Simulation summary

Formula; Space group; Case; Theory; Theoretical energy band gap [eV]
ordered Mg0.5Hg0.5Se0.75Te0.25; P3m1, #156; +1% biaxial strain in the (0001) plane; HSEsol; 0.79